Simulation summary

| crystal | symmetry | system | theory | remark | result |
|---|---|---|---|---|---|
| tetragonal rutile SnO<sub>2</sub> | - | In–In defect pair (In<sub>Sn</sub>–In<sub>Sn</sub>), charge +1, spin 3/2, about C1 symmetry, nucleus: Sn with 6 O at 2.01 to 2.16 Å, 5.17 Å from the atom with the most spin | DD-PBE0 on HSE06 geometries | a lower, rearranged state exists; a state with opposed spins is lower; the ground state is unsure | net spin on the atom (in its Voronoi cell) -0.006 electrons |
| a-InZnO (In:Zn = 1:1) | - | Zn atom (bonded to 4 O; 3.26 Å from the defect) at an O vacancy holding two H (charge 0; as two H on metals; the missing O was bonded to 3 In; nearest metals In at 1.9 Å, In at 2.3 Å, In at 2.4 Å, Zn at 3.2 Å and Zn at 3.3 Å) | DFT (r2SCAN) | not checked against measurements; a learned potential made the glass; includes a lasting rearrangement of the glass; with the core hole its sign may differ | initial-state Zn 1s binding-energy shift (relative to its element's mean in the defect-free film) 0.14 eV; initial-state Zn 1s binding-energy shift (relative to the same atom without the defect) 0.05 eV |
| conversion of aqueous [Ru(C<sub>2</sub>H<sub>3</sub>O<sub>2</sub>)<sub>2</sub>(H<sub>2</sub>O)<sub>4</sub>]⁺ and C<sub>2</sub>H<sub>3</sub>O<sub>2</sub>⁻ into dissolved [Ru(C<sub>2</sub>H<sub>3</sub>O<sub>2</sub>)<sub>3</sub>(H<sub>2</sub>O)<sub>3</sub>] plus H<sub>2</sub>O | - | ligand, in any protonation state: acetate | r²SCAN-D4/SMD//B3LYP-D4 with no outer waters | the same calculation in ωB97M-V/SMD missed its lab check; the method's mean absolute error on like measurements is 10.1 log units | log10 of the binding constant at 25 °C 12.4 |
| HCl-modified H-Si(110) (originally one H on each top Si, 2.4 HCl/nm² added) | - | recoil ejection of SiHCl2 from the surface, kick along the outward normal to the group SiHCl2 as a whole, which has 1 Si-Si bond to the surface and whose Si lies 1.19 Å below the highest atom, 1.25 nm² cell at 0 K, one trajectory after a recoil of 6.352 eV | r²SCAN molecular dynamics | - | gain in potential energy (at 16.19 fs) 0.60 eV; gain in potential energy (at 31.59 fs) 1.03 eV; gain in potential energy (at 49.19 fs) 1.17 eV; gain in potential energy (at 68.99 fs) 1.54 eV; gain in potential energy (at 93.19 fs) 2.46 eV; gain in potential energy (at 117.39 fs) 3.09 eV |
| monoclinic ZrO2 | P21/c | interstitial Zr, net spin 0 μB at charge +2 and 1 μB at charge +1 | hybrid DFT (HSE06) | - | transition level above valence band (+2/+1) 4.02 eV; transition level below conduction band (+2/+1) 1.27 eV |
| yttrium-doped Hf<sub>0.25</sub>Zr<sub>0.75</sub>O<sub>2</sub> in the polar Pca2_1 phase, Y on 6.25% of cation sites with compensating V_O on 1.56% of O sites | - | stress-free, one quasi-random Zr23Hf7Y2O63 cell, single domain, axis 1 the long one and 3 along the polarization as counted from fluorite | DFT (LDA) | not checked against measurements | elastic constant C11 387 GPa; elastic constant C22 384 GPa; elastic constant C33 374 GPa; elastic constant C23 132 GPa; elastic constant C13 131 GPa; elastic constant C12 164 GPa |
| cubic Y<sub>2</sub>O<sub>3</sub> | - | N–Si defect pair (N<sub>O</sub>–Si<sub>Y</sub>), charge +4, C1 symmetry, local vibrational mode: the 2nd highest of 6 | DFT (r2SCAN) | its lab check passed, but had no case like this | isotope shift of the harmonic wavenumber (³⁰Si in place of ²⁸Si at the defect's Si) -14.3 cm-1 |
| gaseous Fe(C7H9O)(C5H5) (C7H9O has SMILES CC(O)c1cc[cH-]c1) | - | from the crystal with space group I41cd, 8 formula units per primitive cell | rev-vdW-DF2 | - | dipole moment 2.04 D; mean Fe-C bond length 2.037 Å |
| a 3-atom Fe cluster on bare GaN(10-10) | - | lowest heaped or upright form | r²SCAN+rVV10 | - | shortest Fe-Fe distance within the cluster 2.31 Å; shortest distance to a surface N atom 1.93 Å; net Bader charge on the cluster 0.76 e; net Hirshfeld spin moment on the cluster 10.0 μB; adhesion energy against the free cluster frozen in this shape (positive if bound) 4.61 eV |
| a-InGaZnO (In:Ga:Zn = 2:1:3) | - | In atom (bonded to 6 O; 3.96 Å from the defect) at an O vacancy (charge 0; the missing O was bonded to 2 In and 2 Zn; nearest metals In at 1.6 Å, Zn at 1.8 Å, In at 2.3 Å, Zn at 2.5 Å and Zn at 3.4 Å) | DFT (r2SCAN) | such values missed their lab check, which had only other elements; a learned potential made the glass | quadrupole coupling C_Q of ¹¹⁵In 143 MHz; field-gradient asymmetry η 0.31 |
| m-HfO<sub>2</sub> | - | C–Ti defect pair (C<sub>O</sub>–Ti<sub>Hf</sub>), charge +2, on the O site with 3 Hf at 2.04 to 2.14 Å | DFT (r2SCAN) | such values missed their lab check, which had only other elements | initial-state Hf 4f binding-energy shift from the perfect crystal (one atom 2.8 Å from the defect's centre) 0.57 eV; initial-state Hf 4f binding-energy shift from the perfect crystal (one atom 2.9 Å from the defect's centre) 0.28 eV; initial-state Hf 4f binding-energy shift from the perfect crystal (one atom 3.2 Å from the defect's centre) 0.71 eV; initial-state Hf 4f binding-energy shift from the perfect crystal (one atom 3.4 Å from the defect's centre) 0.64 eV; initial-state Hf 4f binding-energy shift from the perfect crystal (one atom 4.1 Å from the defect's centre) 0.73 eV |
| bond-breaking step HCOOH* → HCOO* + H* on oxygen-precovered ruthenium (0001), 5.9 O nm⁻² | - | 1.02 nm² cell | rev-vdW-DF2 | - | O-H distance in the transition state (breaking bond) 1.79 Å; magnitude of the transition state's imaginary frequency (rigid slab) 286 cm-1; net Bader charge on the adsorbate in the transition state -0.55 e; zero-point correction to the forward barrier -0.19 eV |
| gaseous Si(OMe)3(dmae) | - | name: (2-dimethylaminoethoxy)trimethoxysilane | ωB97X-D3(BJ) | - | Si-O distance (center to ligand) 1.632 Å; Si-N distance 3.059 Å; smallest N-Si-O angle 70 degrees; largest N-Si-O angle 172 degrees; smallest O-Si-O angle 104 degrees; largest O-Si-O angle 117 degrees |
| clean Ir(111) | - | band of the antisymmetric C-H stretch of CH3 bonded to Ir (2 modes per cell) at the reacting site after the step SiMe3* → SiMe2* + Me* (earlier: SiMe3(NMe2) dissociates at its bond to NMe2), 1.0 nm² cell | DFT (PBEsol) | such values missed their lab check in r2SCAN+rVV10; the product may have lower forms | harmonic wavenumber (intensity-weighted mean) 3027 cm-1 |
| an O vacancy holding one H in amorphous In-Nb oxide (In:Nb = 5:1) | - | mean over sites | HSE06 + transition-state theory with r²SCAN prefactors | a learned potential made the glass; not checked against measurements | log10 of the lowest-barrier hop's rate per second (charge +1, H moves among the metals, at 100 °C) -7.0; log10 of the lowest-barrier hop's rate per second (charge +1, H moves among the metals, at 250 °C) -1.3; log10 of the lowest-barrier hop's rate per second (charge +1, H moves among the metals, at 400 °C) 1.8 |
| unpassivated germanium (100) in the p(2×2) tilted-dimer structure | - | N atom (in H3N2; bonded to H and N, and to Ge of the surface) of the adsorbed product of the step N2H4 → NHNH2* + H* (N2H4 dissociates at a bond to H), coverage 0.78 per nm² | r²SCAN+rVV10 | the product may have lower forms | bond length N-H 1.02 Å; bond length N-N 1.45 Å; bond length N-Ge (to the surface) 1.94 Å; height above the adsorbate-free surface's top heavy atom 1.2 Å |
| amorphous In-Ga-Zn oxide (In:Ga:Zn = 2:1:1) | - | H atom (of a hydroxyl; nearest O at 0.966 and 2.12 Å; its O has In at 2.12 Å (which has 6 O), In at 2.12 Å (6 O)) at interstitial H (charge +1; as a hydroxyl; nearest metals In at 2.5 Å, In at 2.5 Å, Ga at 2.5 Å, Ga at 2.5 Å and In at 2.9 Å) | HSE06 on r²SCAN geometries | such values missed their lab check, which had only other elements; a learned potential made the glass | quadrupole coupling C_Q of ²H 0.297 MHz; field-gradient asymmetry η 0.03 |
| Al<sub>2</sub>O<sub>3</sub> (amorphous) | - | one triplet O2 molecule | rev-vdW-DF2 on r²SCAN+rVV10 geometries | not checked against measurements; a learned potential made the glass; the search can miss sites where the gas takes an electron or reacts; for the intact gas, which may also react with the glass; in some cells the gas reacts beyond the saddle, or the gas is partly an ion, which semilocal DFT favours, or some of the gas's spin passes to the glass, or a lower path may be missing, or what the saddle joins is unconfirmed, or the barrier is only a lower bound for its path, or the top is approximate, as no saddle converged, or the gas only turns or shifts at the saddle | barrier to permeation (highest point of the easiest path through the glass, relative to the free gas, median over 5 cells) 4.17 eV; barrier to diffusion (highest point of the easiest path through the glass, relative to the lowest site, median over 5 cells) 3.42 eV |
| (Ca, Nb) co-doped layered hexagonal GaN with 33.3% Ca and 16.7% Nb on the cation sites, layers held flat | - | stress-free, one quasi-random Ga24Ca16Nb8N48 cell | DFT (PBEsol) | not checked against measurements | lattice constant a 3.676 Å; lattice constant c 4.498 Å |
| Ag at the coherent interface of Ir(111) with Ru(0001) | - | one solute atom per 0.77 nm², matched at 1:1 surface cells, rotated by 0°, Ru strained by 0.5% and 0.5% | DFT (PBEsol) | not checked against measurements; an idealized interface, with no sites tried inside the Ru | segregation energy from a substitutional site in bulk Ir (negative if bound) (most stable site) -0.10 eV |
| amorphous Ga2O3 | - | O atom (bonded to 3 Ga; 2.92 Å from the defect) at an O vacancy holding two H (charge 0; as two H on metals; the missing O was bonded to 3 Ga; nearest metals Ga at 1.7 Å, Ga at 2.1 Å, Ga at 2.9 Å, Ga at 3.2 Å and Ga at 3.5 Å) | HSE06 on r²SCAN geometries | such values missed their lab check; a learned potential made the glass | quadrupole coupling C_Q of ¹⁷O 5.79 MHz |
| monoclinic (P21/c) HfO<sub>2</sub> with S on 1.56% of the anion sites | - | stress-free, Hf32O63S cell | r²SCAN+rVV10 | - | mean Bader charge of Hf 2.72 e; mean Bader charge of O -1.36 e; mean Bader charge of S -1.16 e |
| Ga-La codoped zincblende AlN with 16.7% and 16.7% of the cations replaced, respectively | - | stress-free, one quasi-random Al32Ga8La8N48 cell | HSE06 on r²SCAN+rVV10 geometries | not checked against measurements | highest filled level relative to the wurtzite phase's (aligned at the anions) -0.10 eV; lowest empty level relative to the wurtzite phase's (aligned at the anions) -0.02 eV |
| amorphous In-Ga-Zn oxide (In:Ga:Zn = 4:2:3) | - | O atom (neighbours In at 2.09 Å (which has 6 O), In at 2.10 Å (5 O), In at 2.22 Å (5 O); 2.62 Å from the defect) at an O vacancy holding one H (charge -1; as H on metal; the missing O was bonded to 3 In and 1 Zn; nearest metals In at 2.0 Å, In at 2.0 Å, Zn at 2.3 Å, In at 2.7 Å and Zn at 3.2 Å) | r²SCAN ΔSCF | not checked against measurements; a learned potential made the glass; it may ionize in a larger cell; metals trap two of the electrons, and in HSE06 such forms are almost never as stable as charge +1; without the cell's charged background, about 0.2 eV higher per unit of positive charge | core-level O 1s binding-energy shift (relative to its element's mean in the defect-free film) -1.25 eV |
| the reaction SiH2Cl2* → SiHCl2* + H* on Co/Si-terminated CoSi(100) precovered with 4.3 PF3 per nm² | - | 1.17 nm² cell | rev-vdW-DF2 | this method missed its lab check on clean surfaces' barriers | activation barrier from the adsorbed reactant 0.15 eV; reverse activation barrier from the separately adsorbed products 0.26 eV; energy of the transition state relative to the gas-phase reactant -0.73 eV; energy of the transition state less that on the clean surface, both relative to the gas 0.63 eV |
| gaseous TiF3(NH3) | - | name: amminetrifluorotitanium | G0W0@ωB97X-D3(BJ)//ωB97X-D3(BJ) | not checked against measurements | binding energy of occupied level 7 (counted from the highest, with levels of like energy grouped) 14.8 eV; binding energy of occupied level 8 (counted from the highest, with levels of like energy grouped) 15.2 eV; binding energy of occupied level 9 (counted from the highest, with levels of like energy grouped) 19.0 eV; binding energy of occupied level 10 (counted from the highest, with levels of like energy grouped) 30.0 eV; binding energy of occupied level 11 (counted from the highest, with levels of like energy grouped) 34.2 eV; binding energy of occupied level 12 (counted from the highest, with levels of like energy grouped) 35.0 eV |
| 4H-SiC | - | Co-for-Si substitution, 4H polytype, charge +1, on the Si site with 4 C at 1.89 to 1.90 Å | DFT (r2SCAN) | such values missed their lab check; the frozen core may make Si's shifts 10 to 20% too large | initial-state Si 2p binding-energy shift from the perfect crystal (mean over 11 atoms 3.1 Å from the defect's centre) 0.42 eV |
| P on the Ir site at the coincidence interface between IrAl(110) and Ta-terminated TaN(0001) in the WC structure | - | one solute atom per 1.14 nm², matched at 9:16 surface cells, rotated by 5.9°, TaN strained by -0.4% and -4.2% | DFT (r2SCAN) | not checked against measurements; an idealized interface, with no sites tried inside the TaN; the host has moments that may be an artifact; the conductor would break within itself first | free-surface segregation energy from a substitutional site in bulk IrAl (negative if bound) (solute on the IrAl fracture surface) -2.63 eV |
| Be_W in a-WSi<sub>2</sub> | - | mean over sites | PBEsol on r²SCAN geometries | not checked against measurements; a learned potential made the glass | substitution energy (against bulk Be and bulk W) 1.21 eV |
| a-GaZnO (Ga:Zn = 2:1) | - | O atom (bonded to 3 Ga; 3.55 Å from the defect) at interstitial H (charge +1; as a hydroxyl; nearest metals Ga at 2.3 Å, Zn at 2.4 Å, Ga at 2.5 Å, Ga at 2.5 Å and Zn at 2.6 Å) | DFT (r2SCAN) | not checked against measurements; a learned potential made the glass; without the cell's charged background, about 0.2 eV higher per unit of positive charge; with the core hole its sign may differ | initial-state O 1s binding-energy shift (relative to its element's mean in the defect-free film) 0.89 eV; initial-state O 1s binding-energy shift (relative to the same atom without the defect) 0.19 eV |
| homogeneous gas reaction in which PtF<sub>6</sub> and SiH<sub>2</sub>Cl<sub>2</sub> swap ligands to yield PtClF<sub>5</sub> and SiH<sub>2</sub>ClF | - | - | ωB97M-V//ωB97X-D3(BJ) | not checked against measurements; a lower saddle may exist; strong spin-orbit coupling is left out | transition-state enthalpy at 298 K (relative to the separated reactants, triplet path, step 1 of 2) -82.6 kJ/mol |
| Ti(N(CH3)2)Cl2 adsorbed on Si-terminated C49-TiSi2(021) (axes a < c < b) | - | - | r²SCAN+rVV10//rev-vdW-DF2 | the same calculation in rev-vdW-DF2 missed its lab check | formation energy (against Ti(s), CH4(g), NH3(g), HCl(g) and H2(g)) -2.76 eV |